DFT results

Calculations on Ir on Ga's site in zinc-blende GaP (F-43m) (net spin 0 μB at charge +2 and 1 μB at charge +1) with HSE06 yield a configuration-coordinate difference ΔQ between the q = +2 and q = +1 equilibrium geometries of 2.16 amu^½ Å and a ΔR<sub>max</sub> between charge states +2 and +1 of 0.12 angstrom. With r²SCAN+rVV10, we obtain for a gallium dangling bond back-bonded to three nitrogen atoms near the interface of SiO<sub>2</sub> on polar Al<sub>0.25</sub>Ga<sub>0.75</sub>N faces (0.6 Å into the Al0.25Ga0.75N from interface 1, the metal face, (0001), of Al0.25Ga0.75N against SiO2, total charge 0, reaction: Ga• + H2O → Ga-OH + H) (remark: one path at one site in one model; the released atom ends up bonded, not free; not checked against measurements) an initial-state energy, E<sub>IS</sub>, with the lone neutral dangling bond and H<sub>2</sub>O in the gas phase as the energy zero of -2.45 eV. Calculations on a Zn atom (with a share of the trapped electrons; neighbours O at 2.00, 2.03 and 2.03 Å; nearest metal Ga at 2.36 Å; 2.88 Å from the defect) at interstitial H (charge -1; as a hydroxyl; nearest metals Ga at 2.5 Å, Ga at 2.6 Å, Zn at 2.6 Å, Zn at 2.9 Å and Zn at 3.4 Å) in a-Ga-Zn-O (cation ratio Ga:Zn = 1:1) with r2SCAN (remark: such values missed their lab check; a learned potential made the glass; metals trap two of the electrons; includes a lasting rearrangement of the glass) yield a ⁶⁷Zn NQCC (C_Q) of -16.2 MHz and an EFG asymmetry parameter η of 0.23. Calculations on a Zn atom (bonded to 4 O; 3.92 Å from the defect) at interstitial H (charge +1; as a hydroxyl; nearest metals In at 2.5 Å, In at 2.6 Å, Ga at 2.6 Å, Zn at 2.7 Å and In at 2.7 Å) in amorphous In-Ga-Zn oxide (In:Ga:Zn = 2:1:3) with LAK on r²SCAN geometries (remark: such values missed their lab check; a learned potential made the glass) yield a ⁶⁷Zn NQCC (C_Q) of 16.6 MHz. With rev-vdW-DF2, we obtain for SiH<sub>2</sub>Cl<sub>2</sub>* dissociation to SiH<sub>2</sub>Cl* + Cl* over Si-precovered, Si-terminated TaSi<sub>2</sub>(10-12) (11.8 adatoms/nm²) (surface cell area 1.53 nm²) (remark: this method missed its lab check on clean surfaces' barriers) an activation energy from the adsorbed reactant of 0.61 eV, a reverse activation barrier from the separately adsorbed products of 1.64 eV and an E<sub>TS</sub> relative to the gas-phase reactant of 0.13 eV. Calculations on cubic SrTiO<sub>3</sub> (Pm-3m) with Zr at 6.25% of the Ti positions and a dopant density of 1.0 × 10²¹ /cm³ (periodically repeated neutral dopants, lattice constants fixed at the undoped r2SCAN values, no SOC) with LAK on r²SCAN geometries (remark: not checked against measurements; forms that distort the whole host were lower) yield a v<sub>doped</sub>/v<sub>undoped</sub> (conduction band velocity, supercell folding corrected, at the filling level for one electron per dopant) of 1, a conduction-band unfolding weight at the nominal Fermi energy for one electron per impurity of 81 %, a Zr character of the conduction band at the Fermi level corresponding to one electron per dopant of 1.5 % and a site-projected conduction-band weight (replaced atom, before doping, at the level reached with one electron per dopant) of 6.1 %. With HISS, we obtain for interstitial O near the interface of SiO2 on 4H-SiC(1-100) (0.1 Å into the amorphous SiO2 from interface 2, bonded to 3 Si at charge +2, bonded to 2 Si at charge -2) (remark: one site in one model; its rebonding leaves an atom further out short of a bond; its depth differs with its charge; the same calculation in HSE06 missed its lab check) a position of the 0/-2 charge transition level relative to the valence-band maximum of 4H-SiC of 3.51 eV. Calculations on the band of the symmetric Si-C stretch of CH3 bonded to Si (one mode per cell) at the reacting site before the step O-SiMe3* + TiCl4 → O-TiCl3* + SiMe3Cl (earlier: SiMe3(NMe2) binds at O-H and loses NMe2 as HNMe2) on hydroxylated α-Al2O3(0001), with 15.3 bridging OH per nm² (1.4 nm² cell) with PBEsol (remark: not checked against measurements; rough, from few k-points) yield an IR band intensity per simulation cell (sum over both field directions parallel to the surface) of 46 km/mol. With rev-vdW-DF2, we obtain for an ordered monolayer of the thiol C12H26S (R-SH → RS* + ½ H2, R = dodecyl) on clean Co(0001) single-crystal surface (remark: not checked against measurements; a small difference, which magnifies errors) a ΔE<sub>rxn</sub> per additional molecule for a coverage change from 3.81 to 4.76 nm⁻² (exothermic if negative) of -2.6 eV and a ΔE<sub>rxn</sub> per additional molecule for a coverage change from 4.76 to 5.44 nm⁻² (exothermic if negative) of -2.8 eV. With RPBE//rev-vdW-DF2, we obtain for CHC* → C2* + H*, Al/Cu-terminated θ-CuAl<sub>2</sub>(101) (remark: not checked against measurements; the surface itself rearranges) a Δ<sub>r</sub>E for separately adsorbed species of 0.60 eV. Calculations on Zr/Ir(111) (single adatom, B step, triangular microfacet) with transition-state theory on PBEsol with r²SCAN+rVV10's prefactor (remark: the same calculation in r2SCAN+rVV10 missed its lab check on barriers; the prefactor is assumed, and may be tenfold off) yield an interlayer mass-transport rate per path, exchange mechanism, downward, at 25 °C of 0.12 s⁻¹, an interlayer mass-transport rate per path, exchange mechanism, downward, at 100 °C of 57 s⁻¹, an interlayer mass-transport rate per path, exchange mechanism, downward, at 250 °C of 64000 s⁻¹ and an interlayer mass-transport rate per path, exchange mechanism, downward, at 400 °C of 3.2e+06 s⁻¹. Calculations on GaN(0001) with 75% of the surface Ga atoms terminated by NH<sub>2</sub> and 25% by NH<sub>3</sub>, after replacement of 2.9 NH<sub>2</sub>/nm² with Br (1.05 nm² surface cell) with r²SCAN+rVV10 (remark: a rebuilt layer, which a real surface needn't reach; the polar slab has an unscreened field) yield an initial mean Bader charge on lifted surface Ga with 1 bonds to added Br of 1.67 e and a final mean Bader charge on lifted surface Ga with 1 bonds to added Br of 1.66 e.